Computed values

[r2SCAN+SOC] Zn4Ba4N (I4/mmm): density of states within about 0.4 eV of the Fermi energy = 0.692 states/eV per atom
[DFT (LDA)] La4PtSeS2 (P2/m): density of states within about 0.4 eV of the Fermi energy = 0.683 states/eV per atom
[SCAN+rVV10] Nb2CN (P6_3/mmc), Cl on the C site (ClC), 1 in 8: density of states within about 0.4 eV of the Fermi energy = 0.389 states/eV per atom
[LAK] Sr3Ca3Sn10 (C2): density of states within about 0.4 eV of the Fermi energy = 0.362 states/eV per atom
[DFT (PBEsol)] Sn6GeSi5 (Pm): density of states within about 0.4 eV of the Fermi energy = 0.095 states/eV per atom
[DFT (PBEsol)] Cu5RuTi6 (P4mm), neutral Ti-on-Ru antisite defect (TiRu), 48-atom cell: density of states within about 0.4 eV of the Fermi energy = 0.754 states/eV per atom
[DFT (PBEsol)] Ba3ScFe2O9 (P-3m1), neutral O vacancy (next to 1 Fe), 30-atom cell: density of states within about 0.4 eV of the Fermi energy = 0.286 states/eV per atom, spin polarization near the Fermi level = -37.10 %, total spin magnetic moment of the cell = 13.38 μB, max. atomic spin moment m_s = 2.966 μB
[DFT (r2SCAN)] RuAg6Pd2 (Immm): density of states within about 0.4 eV of the Fermi energy = 0.477 states/eV per atom, spin polarization near the Fermi level = -43.81 %, max. atomic spin moment m_s = 2.106 μB
[optB86b-vdW] NbMoS4, Al substituting for Mo in a sheet, under +4% of biaxial strain in its plane, 16.7% Al: density of states within about 0.4 eV of the Fermi energy = 0.451 states/eV per atom
[DFT (PBEsol)] CuIrBa2O6 (Fm-3m), Co on the Cu site (CoCu), 1 in 4 (remark: doubtful): density of states within about 0.4 eV of the Fermi energy = 0.656 states/eV per atom, spin polarization near the Fermi level = -9.16 %, total spin magnetic moment of the cell = 9.287 μB, max. atomic spin moment m_s = 2.694 μB
[vdW-DF2] CuSr2Ba2 (P4/mmm), neutral Sr self-interstitial (Sr_i), 30-atom cell (remark: doubtful: the cell, or its vacuum, may be too small for this result): density of states within about 0.4 eV of the Fermi energy = 1.287 states/eV per atom
[DFT (r2SCAN)] Zr2BTe (P6_3/mmc): density of states within about 0.4 eV of the Fermi energy = 0.415 states/eV per atom